compound, space group, method, largest thickness-shear coupling k² [%], "highest e31,f under substrate clamping [C/m2]", "largest energy harvesting figure of merit e31,f²/ε [GPa]"
alpha-GeTe, R3m, r²SCAN+rVV10 and r²SCAN, 27.2, 3.29, 9.6
CuZn2AlS4, I-42m, DFT (r2SCAN), 0.7, 0.16, 0.3
CaMg2CrN4, Pmn21, DFT (r2SCAN), 9.4, 1.34, 14.9
Ca2AlRhO5, Cmc21, DFT (r2SCAN), 13.7, 1.45, 15.8
Cu2MgSiSe2S2, Fmm2, DFT (r2SCAN), 1.6, 0.33, 1.4
LaPdBi, F-43m, r²SCAN+rVV10 and r²SCAN, 0.6, 0.24, 0.31
YBO2Se, Cmc21, DFT (r2SCAN), 0.0, 0.07, 0.1
Cd2TeSe, P3m1, r²SCAN+rVV10 and r²SCAN, 1.9, 0.23, 0.6
TiSnO4, I41md, DFT (r2SCAN), 0.2, 0.55, 0.3
Ba2MgBiAs, Cmc21, r²SCAN+rVV10 and r²SCAN, 7.9, 0.52, 1.8
AgAlTeS, Cc, r²SCAN+rVV10 and r²SCAN, 3.6, 0.30, 1.2
AlTiO3, P1, r²SCAN+U and HSE06, 1.3, 0.65, 3.3